Calculated properties

BaO8V3 (P21/m, no. 11), substitutional Ga on the vanadium site (site 3 of 3), on 1 of 12 sublattice sites | r²SCAN | total spin moment per cell: 2 Bohr magnetons | maximum local spin moment: 0.690 Bohr magnetons
K2NiF4-type F4K2Zn, neutral F vacancy defect (2-fold site), supercell of 35 atoms | r²SCAN | total spin moment per cell: 1 Bohr magnetons | maximum local spin moment: 0.115 Bohr magnetons
NaP2SbS6 (P21), Ge substituting for P (site 1 of 2), 1 in 8 | r²SCAN | total spin moment per cell: 1 Bohr magnetons | maximum local spin moment: 0.120 Bohr magnetons
GaAl5P3Sb3 (Pmm2), neutral Al vacancy (next to 4 P), 24-atom cell | GGA-PBEsol (remark: doubtful: the moment doesn't fit the electron count, so bands are partly filled on this k-mesh) | total spin moment per cell: 0.728 Bohr magnetons | maximum local spin moment: 0.068 Bohr magnetons
MgS2Zn (Pmn21, no. 31), substitutional Al on the Zn site, on 1 of 16 sublattice sites | DFT-LDA (remark: doubtful) | total spin moment per cell: 0.014 Bohr magnetons | maximum local spin moment: 0.002 Bohr magnetons
BaO3Zr (R-3c, no. 167), substitutional Sb on the Zr site, on 1 of 6 sublattice sites | GGA-PBEsol | total spin moment per cell: 1 Bohr magnetons | maximum local spin moment: 0.214 Bohr magnetons
LiSr3TaO6 (R-3c), neutral Ta-on-Li antisite, 44-atom cell | GGA-PBEsol | total spin moment per cell: 2 Bohr magnetons | maximum local spin moment: 0.563 Bohr magnetons
sanmartinite (O4WZn), substitutional Au on the Zn site, on 1 of 4 sublattice sites | r²SCAN | total spin moment per cell: 1 Bohr magnetons | maximum local spin moment: 0.502 Bohr magnetons
Ruddlesden-Popper O4Sr2Ti (I4/mmm, no. 139), substitutional Sc on the Sr site, on 1 of 10 sublattice sites | r2SCAN+D3(BJ) (remark: doubtful) | total spin moment per cell: 0.111 Bohr magnetons | maximum local spin moment: 0.018 Bohr magnetons
pyrite-type GeN2, substitutional W on the Ge site, on 1 of 8 sublattice sites | r2SCAN+rVV10 | total spin moment per cell: 2 Bohr magnetons | maximum local spin moment: 1.082 Bohr magnetons
AgBa2O6Sb (I4/m, no. 87), neutral Sb vacancy defect, supercell of 50 atoms | optB88-vdW | total spin moment per cell: 2.996 Bohr magnetons | maximum local spin moment: 0.440 Bohr magnetons
CdCsN3O6 (R3, no. 146), substitutional S on the N site, with 16.7% sulfur | mBJ | total spin moment per cell: 1 Bohr magnetons | maximum local spin moment: 0.399 Bohr magnetons
AuB24Si7 (Cm, no. 8), close dopant pair | DFT-LDA (remark: doubtful) | total spin moment per cell: 0.181 Bohr magnetons | maximum local spin moment: 0.015 Bohr magnetons
GeHfO4 (P4/nbm, no. 125), substitutional Y on the Hf site, on 1 of 8 sublattice sites | DFT-LDA (remark: doubtful: the moment doesn't fit the electron count, so bands are partly filled on this k-mesh) | total spin moment per cell: 0.875 Bohr magnetons | maximum local spin moment: 0.035 Bohr magnetons
Ag3Ga2AlSe6 (I-4), Hg substituting for Ga (site 2 of 3), 1 in 4 | HSE12s (remark: doubtful) | total spin moment per cell: 0.250 Bohr magnetons | maximum local spin moment: 0.032 Bohr magnetons
Mn4NbZr (F-43m, no. 216), substitutional Pb on the Nb site, on 1 of 4 sublattice sites | GGA-PBEsol (remark: doubtful) | total spin moment per cell: 11.94 Bohr magnetons
CaFeO6Te (P312, no. 149), neutral Ca self-interstitial, supercell of 27 atoms | DFT-LDA | total spin moment per cell: 4.001 Bohr magnetons | maximum local spin moment: 1.217 Bohr magnetons
HfS3 (P21/m, no. 11), substitutional Li on the Hf site, on 1 of 8 sublattice sites | r2SCAN+D3(BJ) | total spin moment per cell: 1 Bohr magnetons | maximum local spin moment: 0.174 Bohr magnetons
delafossite AgInO2 (R-3m, no. 166), substitutional Ta on the Ag site, on 1 of 7 sublattice sites | WC | total spin moment per cell: 2 Bohr magnetons | maximum local spin moment: 1.352 Bohr magnetons
AlCl4Cu (I-4, no. 82), substitutional Ge on the Al site, on 1 of 5 sublattice sites | r²SCAN | total spin moment per cell: 1 Bohr magnetons | maximum local spin moment: 0.154 Bohr magnetons
CoRuSc6 (I4/mmm, no. 139), neutral Co vacancy defect, supercell of 32 atoms | vdW-DF2 (remark: doubtful) | total spin moment per cell: 0.551 Bohr magnetons
O8Ta2Zn3 (C2/c, no. 15), substitutional P on the O site (site 4 of 4), on 1 of 16 sublattice sites | GGA-PBEsol | total spin moment per cell: 1 Bohr magnetons | maximum local spin moment: 0.395 Bohr magnetons
In3N6Sc2Y (Pmm2, no. 25), substitutional C on the N site (site 3 of 6), on 1 of 12 sublattice sites | r²SCAN (remark: doubtful: the moment doesn't fit the electron count, so bands are partly filled on this k-mesh) | total spin moment per cell: 0.844 Bohr magnetons | maximum local spin moment: 0.344 Bohr magnetons
chalcopyrite As2CdGe, substitutional Fe on the Cd site, on 1 of 8 sublattice sites | r²SCAN | total spin moment per cell: 3.999 Bohr magnetons | maximum local spin moment: 3.303 Bohr magnetons